Calculated properties

Crystal; Space group; Functional; Result; expt.
Bi1 F1 S2 Sr1; No. 129; r2SCAN+rVV10 shifted to the HSE06 gap; "refractive index at long wavelengths 3.21; electronic permittivity 10.3; refractive index at 589 nm 3.91; birefringence at long wavelengths 0.975; birefringence at 589 nm 1.617; onset of direct absorption at 1 per μm 1.22 eV"; -
Nd2Ta2O7Cl2; C2/m; r2SCAN shifted to the HSE06 gap; "refractive index at long wavelengths 2.07; electronic permittivity 4.30; refractive index at 589 nm 2.12; birefringence at long wavelengths 0.026; birefringence at 589 nm 0.033; Abbe number 35"; -
Cs3Ce2YS6; C2/m; r2SCAN+rVV10 shifted to the HSE06 gap; "refractive index at long wavelengths 2.01; electronic permittivity 4.05; refractive index at 589 nm 2.07; birefringence at long wavelengths 0.060; birefringence at 589 nm 0.071; Abbe number 23"; -
K2 Pu1 Se6 U2; No. 12; r2SCAN+rVV10 shifted to the HSE06 gap; "refractive index at long wavelengths 3.27; electronic permittivity 10.7; refractive index at 589 nm 2.29; birefringence at long wavelengths 2.052; birefringence at 589 nm 0.399; onset of direct absorption at 1 per μm 0.61 eV"; -
lutetium orthoaluminate (LuAlO3); No. 140; r2SCAN shifted to the HSE06 gap; "refractive index at long wavelengths 1.95; electronic permittivity 3.81; refractive index at 589 nm 1.98; birefringence at long wavelengths 0.079; birefringence at 589 nm 0.084; Abbe number 57"; LuAlO3 (Pnma): refractive index 1.94 (single crystal, at 365 nm, Ce-activated)
Ag1 Cl4 Cu1 Tl2; No. 121; r2SCAN+rVV10 shifted to the HSE06 gap; "refractive index at long wavelengths 2.13; electronic permittivity 4.53; refractive index at 589 nm 2.21; birefringence at long wavelengths 0.116; birefringence at 589 nm 0.153; onset of direct absorption at 1 per μm 2.79 eV"; -
Fe1 In2 Se3 Te1; No. 1; r2SCAN+rVV10 shifted to the HSE06 gap; "refractive index at long wavelengths 2.63; electronic permittivity 6.93; refractive index at 589 nm 2.94; birefringence at long wavelengths 0.065; birefringence at 589 nm 0.170; onset of direct absorption at 1 per μm 2.00 eV"; -
CuCo11O16; P2/m; r2SCAN+U shifted to the HSE06 gap; "refractive index at long wavelengths 2.48; electronic permittivity 6.17; refractive index at 589 nm 2.83; birefringence at long wavelengths 0.025; birefringence at 589 nm 0.167; onset of direct absorption at 1 per μm 2.24 eV"; -
Hf1 P2 S6; No. 84; r2SCAN shifted to the HSE06 gap; "refractive index at long wavelengths 2.41; electronic permittivity 5.79; refractive index at 589 nm 2.56; birefringence at long wavelengths 0.213; birefringence at 589 nm 0.245; Abbe number 11"; -
Ni2 S3 Tl1; No. 164; r2SCAN shifted to the HSE06 gap; "refractive index at long wavelengths 4.04; electronic permittivity 16.3; refractive index at 589 nm 3.92; birefringence at long wavelengths 0.178; birefringence at 589 nm 0.630; onset of direct absorption at 1 per μm 1.00 eV"; -
F6 Fr2 Na1 Sc1; No. 225; r2SCAN shifted to the HSE06 gap; "refractive index at long wavelengths 1.56; electronic permittivity 2.42; refractive index at 589 nm 1.57; Abbe number 80; onset of direct absorption at 1 per μm 8.76 eV; calculated onset above band gap 0.02 eV"; -
Ag1 S1 Te1 Y1; No. 4; r2SCAN+rVV10 shifted to the HSE06 gap; "refractive index at long wavelengths 2.90; electronic permittivity 8.41; refractive index at 589 nm 3.43; birefringence at long wavelengths 0.117; birefringence at 589 nm 0.081; onset of direct absorption at 1 per μm 2.00 eV"; -
C10H8N14Zn; P-1; r2SCAN+rVV10 shifted to the HSE06 gap; "refractive index at long wavelengths 1.88; electronic permittivity 3.55; refractive index at 589 nm 1.95; birefringence at long wavelengths 0.533; birefringence at 589 nm 0.599; Abbe number 19"; -
Ac2 K3 S6 Sc1; No. 12; r2SCAN+rVV10 shifted to the HSE06 gap; "refractive index at long wavelengths 2.13; electronic permittivity 4.54; refractive index at 589 nm 2.23; birefringence at long wavelengths 0.107; birefringence at 589 nm 0.135; Abbe number 15"; -
Ce1 Dy1 K2 Se4; No. 10; r2SCAN+rVV10 shifted to the HSE06 gap; "refractive index at long wavelengths 2.10; electronic permittivity 4.40; refractive index at 589 nm 2.17; birefringence at long wavelengths 0.106; birefringence at 589 nm 0.126; Abbe number 21"; -
Ce1 F8 Ni2; No. 12; r2SCAN+U shifted to the HSE06 gap; "refractive index at long wavelengths 1.90; electronic permittivity 3.62; refractive index at 589 nm 2.10; birefringence at long wavelengths 0.096; birefringence at 589 nm 0.136; onset of direct absorption at 1 per μm 2.22 eV"; -
BaSrAg2Te2F2; P4mm; r2SCAN shifted to the HSE06 gap; "refractive index at long wavelengths 2.45; electronic permittivity 5.98; refractive index at 589 nm 2.67; birefringence at long wavelengths 0.035; birefringence at 589 nm 0.100; onset of direct absorption at 1 per μm 2.34 eV"; -
Cr1 Mg6 N5; No. 193; r2SCAN shifted to the HSE06 gap; "refractive index at long wavelengths 2.25; electronic permittivity 5.08; refractive index at 589 nm 2.44; birefringence at long wavelengths 0.077; birefringence at 589 nm 0.243; onset of direct absorption at 1 per μm 2.25 eV"; -
Al2 Ce1 La1 O6; No. 155; r2SCAN+U shifted to the HSE06 gap; "refractive index at long wavelengths 1.99; electronic permittivity 3.95; refractive index at 589 nm 2.02; birefringence at long wavelengths 0.020; birefringence at 589 nm 0.021; Abbe number 50"; -
B2 O6 Po1 Sr1; No. 148; r2SCAN shifted to the HSE06 gap+SOC; "refractive index at long wavelengths 1.96; electronic permittivity 3.86; refractive index at 589 nm 2.03; birefringence at long wavelengths 0.112; birefringence at 589 nm 0.134; Abbe number 18"; -
C15H18N2O4S; No. 2; r2SCAN+rVV10 shifted to the HSE06 gap; "refractive index at long wavelengths 1.73; electronic permittivity 2.98; refractive index at 589 nm 1.77; birefringence at long wavelengths 0.239; birefringence at 589 nm 0.281; Abbe number 21"; -
Cd1 Na2 P2 Rb2; No. 166; r2SCAN+rVV10 shifted to the HSE06 gap; "refractive index at long wavelengths 2.32; electronic permittivity 5.37; refractive index at 589 nm 2.80; birefringence at long wavelengths 0.485; birefringence at 589 nm 0.646; onset of direct absorption at 1 per μm 2.04 eV"; -
Dy1 K3 Pm2 S6; No. 12; r2SCAN+rVV10 shifted to the HSE06 gap; "refractive index at long wavelengths 2.17; electronic permittivity 4.70; refractive index at 589 nm 2.27; birefringence at long wavelengths 0.114; birefringence at 589 nm 0.144; Abbe number 14"; -
Fe1 Mg2 O6 Ta1; No. 146; r2SCAN+U shifted to the HSE06 gap; "refractive index at long wavelengths 2.03; electronic permittivity 4.10; refractive index at 589 nm 2.08; birefringence at long wavelengths 0.049; birefringence at 589 nm 0.054; Abbe number 25"; -
Br6 Mn1 Zr1; No. 163; r2SCAN+U+rVV10 shifted to the HSE06 gap; "refractive index at long wavelengths 2.05; electronic permittivity 4.21; refractive index at 589 nm 2.15; birefringence at long wavelengths 0.034; birefringence at 589 nm 0.043; Abbe number 14"; -
Ag1 Cl6 Hg1 Np1; No. 149; r2SCAN+rVV10 shifted to the HSE06 gap; "refractive index at long wavelengths 2.09; electronic permittivity 4.39; refractive index at 589 nm 2.56; birefringence at long wavelengths 0.072; birefringence at 589 nm 0.267; onset of direct absorption at 1 per μm 1.72 eV"; -
Mn1 O4 P1 Rb1; No. 4; r2SCAN+U shifted to the HSE06 gap; "refractive index at long wavelengths 1.59; electronic permittivity 2.53; refractive index at 589 nm 1.61; birefringence at long wavelengths 0.009; birefringence at 589 nm 0.010; Abbe number 62"; -
CsCl-type rubidium iodide; -; r2SCAN shifted to the HSE06 gap+SOC; "refractive index at long wavelengths 1.82; electronic permittivity 3.30; refractive index at 589 nm 1.86; Abbe number 26; onset of direct absorption at 1 per μm 4.54 eV; calculated onset above band gap 0.06 eV"; RbI (Fm-3m): refractive index 1.647 (single crystal, at 589 nm, 298 K), electronic permittivity 2.58 (squared refractive index extrapolated from visible to infinite wavelength)
Ca1 Cr1 F6; No. 148; r2SCAN+U shifted to the HSE06 gap; "refractive index at long wavelengths 1.54; electronic permittivity 2.36; refractive index at 589 nm 1.56; birefringence at long wavelengths 0.004; birefringence at 589 nm 0.004; Abbe number 30"; -
Mn1 O6 Te1 Y1; No. 15; r2SCAN+U shifted to the HSE06 gap; "refractive index at long wavelengths 1.93; electronic permittivity 3.73; refractive index at 589 nm 1.97; birefringence at long wavelengths 0.155; birefringence at 589 nm 0.174; Abbe number 31"; -
Ce2 Rb2 S5; No. 64; r2SCAN+rVV10 shifted to the HSE06 gap; "refractive index at long wavelengths 2.81; electronic permittivity 7.90; refractive index at 589 nm 2.89; birefringence at long wavelengths 0.637; birefringence at 589 nm 0.490; onset of direct absorption at 1 per μm 1.46 eV"; -
Ba2 Bi1 Cd1 Sb1; No. 36; r2SCAN+rVV10 shifted to the HSE06 gap; "refractive index at long wavelengths 3.35; electronic permittivity 11.2; refractive index at 589 nm 4.18; birefringence at long wavelengths 0.047; birefringence at 589 nm 0.265; onset of direct absorption at 1 per μm 0.97 eV"; -